First-principles data

B<sub>10</sub>CsH<sub>4</sub>NaO<sub>18</sub> (Pc, #7) by r2SCAN -> net magnetization 0.00 μB/atom
YCu<sub>4</sub>Al<sub>8</sub> intermetallic (I4/mmm, #139) by r2SCAN -> net magnetization 0.00 μB/atom